DFT results

an isolated pair of neutral Si and Co atoms (lowest electronic state found, positive if the Co end is positive) was studied in scalar-relativistic r2SCAN, where its dipole moment at a separation of 0.2 Å equals -5.08 D, its dipole moment at a separation of 0.25 Å equals -2.97 D, its dipole moment at a separation of 0.3 Å equals -2.85 D, its dipole moment at a separation of 0.35 Å equals -2.69 D, its dipole moment at a separation of 0.4 Å equals -0.19 D and its dipole moment at a separation of 0.45 Å equals 1.46 D.
Within HSE06+rVV10 on r2SCAN+rVV10 geometries, one Ti atom on free-standing pristine monolayer 1H-MoSe2 (remark: not checked against measurements; assumes that the spin changes freely; a lower state that displaces an atom of the sheet isn't counted) is found to have a through-plane migration barrier across the sheet from the deepest site of 1.71 eV.
Within ωB97M-V//ωB97X-D3(BJ), gaseous AsCl2Br (name: bromodichloroarsine) (remark: not checked against measurements) is found to have an adiabatic ionisation energy of 10.14 eV, a vertical electron affinity of 0.33 eV, an adiabatic electron affinity (AEA) of 1.88 eV and an anion vertical detachment energy of 3.97 eV.
The reaction HfCp(NMe2)3 → C11H22HfN3* + H* (by C-H scission; HfCp(NMe2)3 = (cyclopentadienyl)tris(dimethylamido)hafnium) at a full inhibitor layer of acetylacetone (enol) (bound by Hacac → C5H7O2* + ½ H2; 2.5 per nm²) on bare Ru(0001) (1.57 nm² cell) was studied in optB88-vdW//r2SCAN+rVV10 (remark: not checked against measurements; the inhibitors move aside, over an unknown barrier), where its apparent barrier (transition state vs. separated reactants) equals 0.18 eV, its energy barrier with respect to the adsorbed state equals 1.39 eV, its inhibitor-induced shift in transition-state energy (inhibited minus uninhibited surface, each at its best site) equals 2.35 eV and its reaction energy with the products still adsorbed, referenced to the separated reactants equals -0.11 eV.
Within rev-vdW-DF2, an ordered monolayer of the alcohol C12H26O (R-OH → RO* + H*, R = dodecyl, H* on a surface anion) on clean (-111) surface of monoclinic ZrO2 (4.51 molecules per nm², 2 per cell) (remark: this kind of calculation missed its lab check; such changes were mostly too negative; protons moved, so the layer isn't quite the equation's product) is found to have a coating-induced vacuum level shift without band bending of -1.47 eV.
Within RPBE//rev-vdW-DF2, the surface reaction CHCCH_ads → CHC_ads + CH_ads over Mo(321) (remark: not checked against measurements) is found to have a reaction energy at infinite separation of the adsorbed species of -0.39 eV.
the reaction Rh(PF3)2(g) + e⁻ → Rh(PF3)(g) + PF3⁻(g) was studied in PBE0-D3(BJ)//ωB97X-D3(BJ) (remark: not checked against measurements), where its minimum energy thermochemically required for the reaction at 0 K equals 1.79 eV.
Within ωB97M-V/C-PCM//B3LYP-D4, F⁻ attack on Si(OH)3-CH2SiH3 (a cluster representing SiC or SiCO) with Si–C cleavage in water (3 further explicit waters, etchant at 1 mol/L, associative path) (remark: this method missed its lab check) is found to have a Gibbs energy change ΔG for forming the prereaction complex from the separated reactants at 25 °C of 5.6 kJ mol⁻¹, a ΔG of the adduct intermediate with respect to the separate reactants at 25 °C of 34.4 kJ mol⁻¹, a ΔG(isolated reactants → transition state 2) for Si–C cleavage accompanied by H transfer at 25 °C of 125.6 kJ mol⁻¹ and a relative Gibbs energy of the post-reaction complex (25 °C, separated reactants as zero) of -55.5 kJ mol⁻¹.
Within RPBE, SiH3 on clean W(110) (coverage 0.88 per nm², intact) (remark: partly dissociated, with a bond stretched by over 18%) is found to have a shortest Si-W bond length between adsorbate and surface of 2.52 Å.
An O atom (bonded to 1 In and 2 Zn; 3.53 Å from the defect) at interstitial H (charge -1; as H on metal; nearest metals In at 2.0 Å, In at 2.1 Å, Zn at 2.4 Å, Zn at 2.6 Å and Zn at 2.7 Å) in In-Zn-O in the amorphous phase (In:Zn at. ratio 1:3) was studied in r2SCAN meta-GGA (remark: not checked against measurements; a learned potential made the glass; usually not the lowest form at this charge; without the cell's charged background, about 0.2 eV higher per unit of positive charge; with the core hole its sign may differ), where its ΔEB(O 1s, initial state) with respect to the pristine-film O average equals -0.61 eV and its initial-state O 1s core-level shift (CLS) from the same atom's binding energy in the pristine structure equals -0.12 eV.
Within r2SCAN+rVV10, an O DB with two Al back bonds near the amorphous Al2O3/monolayer MoS2 interface (0.9 Å into the amorphous Al2O3 from interface 2) (remark: one site in one model; shallow levels aren't counted; a metastable neutral radical may be missing) is found to have a stable charge state across the band gap of monolayer MoS2 of -1 e.
An O atom (bonded to 1 In and 2 Ga; 2.80 Å from the defect) at interstitial H (charge -1; as H on metal; nearest metals In at 1.9 Å, In at 2.0 Å, Ga at 2.8 Å, Ga at 3.0 Å and In at 3.3 Å) in amorphous mixed oxide of indium, gallium and zinc in the atomic proportions 2:2:1 was studied in r2SCAN meta-GGA (remark: such values missed their lab check; a learned potential made the glass; usually not the lowest form at this charge), where its ¹⁷O quadrupolar coupling constant C_Q equals 4.90 MHz and its electric field gradient asymmetry parameter equals 0.74.
Within harmonic transition-state theory on optB88-vdW//rev-vdW-DF2, the reaction TiCl* → Ti* + Cl* on Si-terminated C54-TiSi2(111) precovered with 8.8 Si per nm² (1.36 nm² cell) (remark: the same calculation in rev-vdW-DF2 missed its lab check on clean surfaces' barriers) is found to have a log10(k1/s⁻¹), forward step, T = 200 °C of 0.5, a log10(k1/s⁻¹), forward step, T = 300 °C of 2.5, a log10(k1/s⁻¹), forward step, T = 400 °C of 3.9 and a common logarithm of the rate constant of the back reaction in s⁻¹ per site, at 300 °C and unit coverages of 10.7.
Within harmonic transition-state theory on r2SCAN+rVV10//rev-vdW-DF2, the reaction CHCHCHCHCO* → CCHCHCHCO* + H* on Co(0001) (remark: the same calculation in rev-vdW-DF2 missed its lab check on barriers) is found to have a log10(k1/s⁻¹), forward step, T = 200 °C of 8.3, a log10(k1/s⁻¹), forward step, T = 300 °C of 9.2 and a log10(k1/s⁻¹), forward step, T = 400 °C of 9.9.
Within ωB97M(2)//PBE0-D3(BJ), the gas-phase reaction PH2(NMe2) → PH + HNMe2 (remark: not checked against measurements) is found to have a molar enthalpy of reaction, Δ_rH_m, at 298 K of 212.7 kJ mol⁻¹.
Within transition-state theory on r2SCAN+rVV10, bis(ethylcyclopentadienyl)ruthenium adsorbed on a full inhibitor layer of pivalic acid (bound by tBuCOOH + OH* → C5H9O2* + H2O; 2.8 per nm²) on amorphous SiO2 surface with an OH density of 4.1 nm⁻² (1.45 nm² cell, gas at 10 Pa) (remark: not checked against measurements; one patch of a glass that a learned potential made; the slab has a lower form; with estimated vibrations) is found to have a log10 of the equilibrium fractional coverage by the intact molecule at 250 °C, ignoring reactions of -8.8.